DFT results

compound  system  functional  remark  result
H at the Σ9 (114)[1-10] symmetric tilt grain boundary in bcc W  interstitial, 4.69 solute atoms per nm²  r2SCAN + Landauer transport  this method missed its lab check on pure metals' clean boundaries; the functionals differ widely on the added resistance; may not be converged  change in specific resistance relative to the clean grain boundary 0.060 fΩ m²; resistance–area product (RA) 1.38 fΩ m²; mean electron reflectance 54.6 %; Landauer conductance per unit cross-sectional area 0.3955 ×10¹⁵ S/m²
hydroxyl-covered (0001) face of alpha-Al2O3 bearing 15.3 bridged OH groups per square nanometre  surface O atom (bonded to H and 2 Al, and to Al of the adsorbate; 0.1 Å above the adsorbate-free surface's top heavy atom) beside the adsorbed product of the step O-H* + O-AlMe2* → (O)2AlMe* + CH4 (earlier: AlMe3 monomer binds at O-H and loses Me as CH4), adsorbed at a surface density of 0.73 × 10¹⁴ per cm²  r2SCAN+rVV10  the product may have lower forms  d(O–H) 0.97 Å; minimum bond distance r_min(O–Al) 1.90 Å; length of the longest oxygen–aluminum bond 2.13 Å; bond length between surface O and adsorbate Al 1.88 Å
m-hafnium oxide  vacant O site paired with N on the O site (Va_O–N_O), 3-fold Hf-coordinated O site (mean distance 2.08 Å) and 3-fold Hf-coordinated O site (mean distance 2.08 Å), total magnetic moment 0 μB for q = +3 and 1 μB for q = +2, metastable configuration for q = +3  HSE  a lower electronic state was found; one charge is never the lowest (negative U); the carrier changes its orbital on the way; one vibration describes it poorly; the host also self-traps holes; such barriers missed their lab check, and real ones can be far lower  classical barrier to hole trapping by the defect in charge state +2, from configuration-coordinate curves 0.31 eV; Marcus barrier height for hole trapping at the defect with charge +2 0.22 eV
the reaction Ru(C6H6)(chd)* → Ru(C6H6)* + chd* on Ru(10-11)  chd: 1,3-cyclohexadiene  harmonic transition-state theory on r2SCAN+rVV10//rev-vdW-DF2  the same calculation in rev-vdW-DF2 missed its lab check on barriers; an adsorbate's ring lies on the surface, and has nearly left its metal; the path may rise further; only an estimate, as no saddle converged  300 °C reverse rate constant per site at unit coverages, log10(k/s⁻¹) -27.0